Computed values

Calculations on CoCp(CO)2 adsorbed on β-Si3N4(0001) with 6.0 F and 6.0 NH per nm² (coverage 0.67 per nm², intact) with RPBE-D3//r2SCAN+rVV10 (remark: not checked against measurements) yield an adsorption energy (negative if bound) of -0.55 eV. Calculations on CF2 on the Si(100)-(2×1):H surface, one H on every dimer atom (coverage 0.85 per nm², intact) with HSE06-D3//r2SCAN+rVV10 (remark: not checked against measurements; at best metastable, as a reacted form is lower in r2SCAN+rVV10) yield an adsorption energy (negative if bound) of -0.18 eV. Calculations on EtOH adsorbed on fluorinated monoclinic HfO2(001), with 7.6 bridging F per nm² (coverage 0.95 per nm², intact) with HSE06-D3//r2SCAN+rVV10 (remark: not checked against measurements; one of several forms of this termination; the surface is metastable, as it has a lower form) yield an adsorption energy (negative if bound) of -1.51 eV. Calculations on SiCl2 adsorbate on a fluorinated α-Al2O3(0001) slab, 15.3 bridging F atoms/nm² (coverage 0.73 per nm², intact) with rev-vdW-DF2//r2SCAN+rVV10 (remark: not checked against measurements) yield an adsorption energy (negative if bound) of -0.25 eV. With r2SCAN+rVV10, we obtain for WF6 adsorbate on a clean In0.5Ga0.5As(110) substrate (coverage 0.69 per nm², intact) (remark: this method missed its lab check; the alloy is an ordered stand-in) an adsorption energy (negative if bound) of -0.71 eV. Calculations on ClF3 on an a-SiO2 surface with an OH density of 4.1 nm⁻² (coverage 0.69 per nm², intact) with ωB97M-V//r2SCAN+rVV10 (remark: the same calculation in r2SCAN+rVV10 missed its lab check; one small patch, and a learned potential made the glass; the surface is metastable, as it has a lower form) yield an adsorption energy (negative if bound) of -0.61 eV. With r2SCAN+rVV10, we obtain for CHF3 on Ru(0001)-(1×1)-H with H in fcc hollow sites (coverage 0.99 per nm², intact) (remark: not checked against measurements) an adsorption energy (negative if bound) of -0.23 eV. With vdW-DF2, we obtain for SiMe3Cl adsorbed on θ-TaN(0001), with a full layer of NH in the places of the next N (coverage 1.12 per nm², intact) (remark: not checked against measurements; an idealized termination) an adsorption energy (negative if bound) of -0.44 eV. With RPBE-D3//r2SCAN+rVV10, we obtain for Mo(CO)6 adsorbate on a clean MgO(100) substrate (coverage 0.71 per nm², intact) (remark: not checked against measurements; a bond of the surface opens) an adsorption energy (negative if bound) of -0.26 eV. With RPBE//rev-vdW-DF2, we obtain for atomic I adsorbed on Mo/Si-terminated tetragonal MoSi2(110) (remark: the same calculation in rev-vdW-DF2 missed its lab check) an adsorption energy (negative if bound) of -2.34 eV and a formation energy (against HI(g) and H2(g)) of -1.30 eV. Calculations on SiH2Cl2 on TiN(111) terminated by a complete O layer in the following N positions, with H on one third of the O (coverage 1.08 per nm², intact) with vdW-DF2 (remark: not checked against measurements; an idealized termination) yield an adsorption energy (negative if bound) of -0.45 eV. With vdW-DF2, we obtain for Me2NNH2 adsorbed on bare Cu(111) (coverage 1.14 per nm², intact) (remark: the same calculation in r2SCAN+rVV10 missed its lab check) an adsorption energy (negative if bound) of -0.58 eV. With RPBE-D3//r2SCAN+rVV10, we obtain for atomic H adsorbed on hydroxylated wurtzite ZnO(0001), with 5.6 bridging OH per nm² (coverage 0.92 per nm²) (remark: not checked against measurements; a self-trapped state could be lower; the gap nearly closes, so it's sensitive to the cell and method; the slab has an unscreened polarization field; a bond of the surface opens) an adsorption energy (negative if bound) of -2.79 eV and an adsorption energy (against half a free H2 molecule) of -0.51 eV. Calculations on atomic Br adsorbed on Mo(110) precovered with 8.0 N per nm² (1.12 nm² cell) with RPBE//rev-vdW-DF2 (remark: the same calculation in rev-vdW-DF2 missed its lab check on clean surfaces) yield an adsorption energy (negative if bound) of -2.12 eV and a change in adsorption energy from the clean surface (positive if weaker) of 1.33 eV. Calculations on WCl5 on clean anatase TiO2(101) (coverage 0.86 per nm², intact) with r2SCAN+rVV10 (remark: not checked against measurements) yield an adsorption energy (negative if bound) of -2.22 eV. Calculations on WF6 bound to hydroxylated monoclinic ZrO2(-111), areal density of bridging OH 4.5/nm² (coverage 0.75 per nm², intact) with RPA+rSE@PBEsol//r2SCAN+rVV10 (remark: not checked against measurements; a bond of the surface opens) yield an adsorption energy (negative if bound) of -2.47 eV. Calculations on benzene adsorbed on bare Cu2O(111) (coverage 0.81 per nm², intact) with r2SCAN+rVV10 yield an adsorption energy (negative if bound) of -1.22 eV. With HSE06-D3//r2SCAN+rVV10, we obtain for CO2 on the pristine bixbyite In2O3 (111) surface (coverage 0.56 per nm², intact) an adsorption energy (negative if bound) of -0.92 eV. With r2SCAN+rVV10, we obtain for aniline adsorbed on bare CoSi2(111), ending in a Si-Co-Si trilayer (coverage 0.91 per nm², intact) (remark: not checked against measurements) an adsorption energy (negative if bound) of -1.30 eV. Calculations on PH3 adsorbed on Si0.5Ge0.5(100) terminated by OH at every dimer Si and H at every dimer Ge, on alternating sides of the row (coverage 0.82 per nm², intact) with ωB97M-V//r2SCAN+rVV10 (remark: not checked against measurements; one random arrangement of the alloy) yield an adsorption energy (negative if bound) of -0.32 eV. Calculations on NMe3 adsorbed on bare Ir(111) (coverage 0.98 per nm², intact) with vdW-DF2 (remark: the same calculation in r2SCAN+rVV10 missed its lab check) yield an adsorption energy (negative if bound) of -0.98 eV. With r2SCAN+rVV10, we obtain for N2O on the Ge(100)-(2×1):Cl surface, one Cl on every dimer atom (coverage 0.78 per nm², intact) (remark: not checked against measurements) an adsorption energy (negative if bound) of -0.29 eV. Calculations on CH3NH2* on Al/Co-terminated CoAl(110) with rev-vdW-DF2 (remark: this method missed its lab check) yield an adsorption energy (negative if bound) of -1.11 eV and a formation energy (against CH4(g), NH3(g) and H2(g)) of -0.07 eV. Calculations on Al(CH3CH(CH3)O)(C2H5)2 adsorbed on Al-terminated γ-TiAl(110) with RPBE//rev-vdW-DF2 (remark: the same calculation in rev-vdW-DF2 missed its lab check; some starts fell apart, so it may be short-lived) yield an adsorption energy (negative if bound) of -0.61 eV and a formation energy (against Al(s), CH4(g), H2O(g) and H2(g)) of 4.59 eV. Calculations on P(CH3)3 adsorbed on Al-terminated θ-CuAl2(001) precovered with 10.9 Al per nm² (1.46 nm² cell) with optB88-vdW//rev-vdW-DF2 (remark: the same calculation in rev-vdW-DF2 missed its lab check on clean surfaces) yield an adsorption energy (negative if bound) of -1.25 eV and a change in adsorption energy from the clean surface (positive if weaker) of -0.03 eV. With r2SCAN+rVV10//rev-vdW-DF2, we obtain for the CH3CH2I/Co(0001) adsorption system (remark: the same calculation in rev-vdW-DF2 missed its lab check) an adsorption energy (negative if bound) of -1.20 eV and a formation energy (against CH4(g), HI(g) and H2(g)) of 0.18 eV. Calculations on the W(CO)6–graphene adsorption complex (freestanding sheet) (coverage 0.77 per nm², intact) with RPBE-D3//r2SCAN+rVV10 (remark: not checked against measurements) yield an adsorption energy (negative if bound) of -0.39 eV. With RPBE//rev-vdW-DF2, we obtain for H2 adsorbed on Ni-terminated δ-Ni2Si(100) (axes b < a < c) (remark: the same calculation in rev-vdW-DF2 missed its lab check) an adsorption energy (negative if bound) of -0.37 eV.